Calculated properties

We ran r2SCAN+SOC on lead incorporated on the tin sublattice (Pb<sub>Sn</sub>) (site 1 of 7) in Co<sub>2</sub>Sn<sub>13</sub> (P-1) (substituted fraction x = 1/26) and found that its electronic DOS in a window of about ±0.4 eV centered on the Fermi energy is 0.401 states/eV per atom.
When the (010) surface of Ca<sub>2</sub>PdCuAl<sub>4</sub> (Amm2) (thickness t = 6.2 Å) is calculated with HSE06 (remark: doubtful: it includes the strain energy of another functional's geometry), the specific surface energy is 1.27 J/m2.
When the (101) surface of Hf<sub>5</sub>Te<sub>4</sub> (I4/m) (thickness t = 10.5 Å) is calculated with r2SCAN, the electronic DOS in a window of about ±0.2 eV centered on the Fermi energy is 0.596 states/eV per atom.
When the (100) surface of Rb2AgNbS4 (Fddd) (5.8 Å film) is calculated with r2SCAN+SOC (remark: doubtful: it includes the strain energy of another functional's geometry), the specific surface energy is 0.95 J/m2.
We ran LDA on MgIrLi<sub>2</sub> (Fmmm) and found that its calculated energy gap is 0.00 eV.
We ran HSE12 on β-tridymite SiO<sub>2</sub> (P6<sub>3</sub>/mmc) and found that its calculated energy gap is 7.69 eV. As measured, SiO2 (amorphous, fused silica) has a band gap of 8.9 eV.
When a neutral vacancy on the rhodium sublattice (V<sub>Rh</sub>) (site 1 of 2) in Rh<sub>3</sub>Ni (I4/mmm) (32-atom host supercell, Rh-rich regime) is calculated with HSE06 (remark: doubtful: it includes the strain energy of another functional's geometry), the formation energy E<sub>f</sub> is 1.92 eV.
When a neutral Rh vacancy in CdPtRh2O6 (Cmmm) (30-atom cell) is calculated with PBEsol+DMFT, the max. long-lived d moment (PM state) is 0.820 Bohr magnetons and the max. d-shell μ<sub>inst</sub> is 1.560 Bohr magnetons.
When a neutral Au vacancy in Ni2AuSn2 (P3m1) (30-atom cell) is calculated with PBEsol, the electronic DOS in a window of about ±0.4 eV centered on the Fermi energy is 0.426 states/eV per atom.
We ran DD-r2SCANH on bromine incorporated on the iodine sublattice (Br<sub>I</sub>) in RbH<sub>2</sub>SeI (Pmma) (substituted fraction x = 1/8) and found that its calculated largest gap near E<sub>F</sub> is 6.143 eV and its calculated E<sub>LUMO</sub> − E<sub>HOMO</sub> is 6.143 eV.
We ran PBEsol on ruthenium incorporated on the iron sublattice (Ru<sub>Fe</sub>) in Be<sub>4</sub>FeSi (F-43m) (substituted fraction x = 1/8) and found that its ΔE<sub>sub</sub> is -0.50 eV.
When the (110) surface of Ru3PtGeSi3 (P4mm) (4.2 Å film) is calculated with r2SCAN+SOC, the calculated energy gap is 0.00 eV.
We ran HSE06 on MoSiGe (I4mm) and found that its calculated energy gap is 0.00 eV.
We ran PBEsol on bismuth incorporated on the niobium sublattice (Bi<sub>Nb</sub>) in a sheet of NbS<sub>2</sub> (substituted fraction x = 1/12) and found that its work function is 5.48 eV.
When Sn substituting for Si (site 2 of 4) in Ge3Si2 (Imm2) (1 in 20) is calculated with PBEsol, the ΔE<sub>sub</sub> is 0.26 eV.
When C substituting for N (site 4 of 4) in Mg2SnSiN4 (P21) (1 in 16) is calculated with optB88-vdW, the calculated E<sub>LUMO</sub> − E<sub>HOMO</sub> is 0.564 eV.
When Y<sub>2</sub>Ti<sub>2</sub>O<sub>5</sub>S<sub>2</sub> (I4/mmm) is calculated with HSE06, the calculated smallest direct gap is 1.977 eV. In experiments on Y2Ti2O5S2 (I4/mmm), the band gap is 1.9 eV.
When tin incorporated on the gallium sublattice (Sn<sub>Ga</sub>) in Ta<sub>5</sub>GaSi<sub>2</sub> (Fmmm) (substituted fraction x = 1/4) is calculated with r2SCAN+SOC, the electronic DOS in a window of about ±0.4 eV centered on the Fermi energy is 0.265 states/eV per atom.
We ran HSE06 on U<sub>4</sub>Ir<sub>4</sub>GaSn (P4/m) and found that its magnetic moment is 0.82 μB/atom.
We ran LDA on MgInSnBi (P4mm) (remark: doubtful: it includes the strain energy of another functional's geometry) and found that its E<sub>f</sub> is -0.05 eV atom⁻¹.
We ran LAK on Sn<sub>6</sub>B<sub>3</sub>O<sub>9</sub>BrCl<sub>2</sub> (R3) and found that its E<sub>f</sub> is -1.85 eV atom⁻¹.
When Co<sub>3</sub>Ni<sub>5</sub>Cu<sub>2</sub> (P3m1) is calculated with PBEsol+SOC, the electronic DOS in a window of about ±0.4 eV centered on the Fermi energy is 1.126 states/eV per atom, the maximum site-projected spin moment is 1.716 Bohr magnetons and the largest single-atom μ<sub>orb</sub> (magnitude) is 0.074 Bohr magnetons.
We ran PBEsol on La substituting for Sm in SmTlS2 (R-3m) (1 in 7) and found that its lattice parameter a is 4.106 Å, its lattice parameter c is 21.58 Å, its doped-site bond distance d<sub>avg</sub>, averaged over the 6 nearest neighbours is 2.851 Å and its volume change per atom is 1.189 %.
When CaLaRh<sub>2</sub>Sn<sub>4</sub> (P-1) is calculated with PBEsol, the average volume per atom is 22.4 A^3/atom.
When a neutral H interstitial in AgAl5 (P4/mmm) (24-atom cell, Al-rich) is calculated with HSE06 (remark: doubtful: it includes the strain energy of another functional's geometry), the formation energy E<sub>f</sub> is 0.74 eV.
When a neutral gold-on-palladium antisite (Au<sub>Pd</sub>) in Pd<sub>2</sub>Au (I4/mmm) (27-atom host supercell, Pd-rich regime) is calculated with r2SCAN+SOC, the formation energy E<sub>f</sub> is 0.09 eV.
When sulfur incorporated on the nitrogen sublattice (S<sub>N</sub>) in Ba<sub>3</sub>FeN<sub>3</sub> (P6<sub>3</sub>/m) (substituted fraction x = 1/12) is calculated with HSE12s (remark: doubtful: the run may have ended in a false, metastable or unconverged electronic or spin state), the maximum site-projected spin moment is 2.151 Bohr magnetons.
We ran r2SCAN+SOC on a neutral vacancy on the tungsten sublattice (V<sub>W</sub>) (site 2 of 2) in NbW<sub>2</sub>S<sub>3</sub>Se<sub>3</sub> (P3m1) (cell size N<sub>atoms</sub> = 36) (remark: doubtful: the cells may differ in a second way, such as a distortion that only some of them made, so their differences needn't come from the stated change) and found that its electronic DOS in a window of about ±0.4 eV centered on the Fermi energy is 0.434 states/eV per atom.
We ran r2SCAN+rVV10 on a neutral vacancy on the gallium sublattice (V<sub>Ga</sub>) (site 3 of 6) in Ga<sub>6</sub>AlN<sub>7</sub> (Cm) (cell size N<sub>atoms</sub> = 28) and found that its total spin magnetic moment of the cell is 3 Bohr magnetons and its maximum site-projected spin moment is 0.588 Bohr magnetons.
When the (100) surface of SrAu<sub>2</sub>Al<sub>2</sub> (P4/nmm) (thickness t = 8.9 Å) is calculated with r2SCAN, the work function is 3.71 eV.
We ran WC on the (100) surface of TiAl<sub>2</sub> (Pmmn) (thickness t = 7.7 Å) and found that its electronic DOS in a window of about ±0.2 eV centered on the Fermi energy is 0.902 states/eV per atom.
We ran HSE06 on Lu<sub>2</sub>TaNbO<sub>8</sub> (C2) and found that its average volume per atom is 11.9 A^3/atom.